When ordered MgSn₀.₅Si₀.₅O₃ [R3] is calculated with DFT-HSE06 (remark: doubtful: it includes the strain energy of another functional's geometry), the mixing energy relative to MgSiO₃ and MgSnO₃ in the R3̄ structure is 36.24 meV per atom.